Calculated properties

crystal & symmetry & case & theory & remark & result \\
\hline
gas-phase conversion of RhH(CO)$_4$ to RhI(CO)$_4$ via protonolysis by HI with release of H$_2$ & - & - & transition-state theory with Eckart tunneling on ωB97M-V//ωB97X-D3(BJ) & this method missed its lab check on rates & base-10 logarithm of the limiting high-pressure rate constant k$_∞$ in cm³ molecule⁻¹ s⁻¹ at 100 °C -28.8; base-10 logarithm of the limiting high-pressure rate constant k$_∞$ in cm³ molecule⁻¹ s⁻¹ at 200 °C -25.3; base-10 logarithm of the limiting high-pressure rate constant k$_∞$ in cm³ molecule⁻¹ s⁻¹ at 300 °C -23.1; base-10 logarithm of the limiting high-pressure rate constant k$_∞$ in cm³ molecule⁻¹ s⁻¹ at 400 °C -21.5 \\
decomposition of adsorbed RuH(PF$_2$) to adsorbed RuH and adsorbed PF$_2$ on the Ru(0001) surface & - & - & RPBE//rev-vdW-DF2 & this method puts whole depositions too far uphill & reaction energy with each species adsorbed separately 0.15 eV \\
diamond cubic Si & Fd$\bar{3}$m & substitutional In dopant adjacent to a substitutional Zn dopant, charge 0, spin 1/2, about Cs symmetry, nucleus: Si with 4 Si at 2.35 to 2.36 Å, 3.79 Å from the atom with the most spin, mean of 2 alike & DD-PBE0 on HSE06 geometries & the cell is far too small for this state & spin density integrated over the atom's Voronoi cell 0.019 electrons \\
cubic C & Fd$\bar{3}$m & uniaxial tension along [100] superimposed on a constant hydrostatic pressure of 8 GPa, other stress components relaxed, stress and strain relative to the hydrostatic state & r²SCAN & - & transverse strain perpendicular to the loading direction and to [010] at 15% tensile strain -0.5 %; transverse strain perpendicular to the loading direction and to [010] at 17.5% tensile strain -0.4 %; transverse strain perpendicular to the loading direction and to [010] at 20% tensile strain -0.2 %; transverse strain perpendicular to the loading direction and to [010] at 22.5% tensile strain 0.0 %; transverse strain perpendicular to the loading direction and to [010] at 25% tensile strain 0.3 %; transverse strain perpendicular to the loading direction and to [010] at 27.5% tensile strain 0.6 % \\
an O vacancy in amorphous Ga-Zn oxide (Ga:Zn = 1:5) & - & 150-atom sample no. 1 & DD-PBE0 & a learned potential made the glass; not checked against measurements & E$_m$ (long-range, from the deepest site), q = +2 1.41 eV \\
bare W(110) & - & reaction Mo(CO)6 → Mo(CO)5* + CO* at a full inhibitor layer of pyrrole (bound by pyrrole → C4H4N* + ½ H2; 4.7 per nm²), less one molecule per cell,, 1.48 nm² cell & rev-vdW-DF2//r2SCAN+rVV10 & not checked against measurements; from a constrained structure, not a true saddle & energy of the transition state with respect to the separated reactants -0.22 eV; ΔE‡ (from the adsorbed state) 0.53 eV; increase in TS energy caused by the inhibitor, relative to the uninhibited surface, each at its best site 4.63 eV \\
W-doped Σ5 (310)[001] symmetric tilt grain boundary of bcc Mo & - & solute at the Mo site with the most free volume, 1 atom per 0.78 nm² & r²SCAN & this method missed its lab check & segregation energy from substitutional solution in bulk molybdenum (negative when the solute is bound) 0.13 eV \\
O at the coincidence interface of Cu(111) with O-terminated α-Al2O3(0001) & - & one solute per 0.72 nm² of interface, lattice-matched at 13:4 surface cells with a 13.9° twist, mismatch strain of -4.2% and -4.2% taken up by Al$_2$O$_3$ & RPBE & the same calculation in r2SCAN missed its lab check; an idealized interface, with no sites tried inside the Al2O3; the host has moments that may be an artifact; the conductor would break within itself first; the fracture surfaces are metastable; the bare oxygen-rich face may have a lower form & Rice-Wang change in cleavage work per impurity atom (negative when embrittling), impurity left on the Cu side of the cleaved interface -1.13 eV \\
monoclinic Sr$_2$Pt$_2$In & C2/c & crystal structure from r²SCAN, cell edges b, c, a in order of increasing length & LAK & - & average carrier speed at the Fermi level 4.51 ×10⁵ m/s \\
gas-phase ion-pair formation e⁻ + MgH(OEt) → MgH⁺ + OEt⁻ + e⁻ & - & - & PBE0-D3(BJ)//ωB97X-D3(BJ) & not checked against measurements & reaction threshold energy from thermochemistry at 0 K 9.45 eV \\
gas-phase DEA reaction HfH$_3$Cl + e⁻ → HfH$_2$Cl + H⁻ & - & - & PBE0-D3(BJ)//ωB97X-D3(BJ) & not checked against measurements & reaction threshold energy from thermochemistry at 0 K 2.63 eV \\
the gas-phase dissociation WO2Cl2 → WOCl2 + O & - & - & B2GP-PLYP-D3(BJ)//ωB97X-D3(BJ) & not checked against measurements; a ground state's spin is unsure & bond dissociation energy at 0 K 7.32 eV \\